DFT results

| Formula | System | Functional | Wiberg bond order (WBO) of the indium–oxygen bond to the leaving group | q_IAO(central In) [e] | Partial charge on the leaving oxygen from intrinsic atomic orbital analysis [e] |
|---|---|---|---|---|---|
| third transition state in the aqueous cleavage of the In-O bond of In(OH)2(H2O)-OSi(OH)3 (a cluster model of a silicate of In) by HF2⁻ | 3 further explicit waters, etchant at 1 mol/L, a path on which the metal first binds the new group; at this point: 2 H transfers | ωB97M-V/SMD//B3LYP-D4 | 0.31 | 1.58 | -0.98 |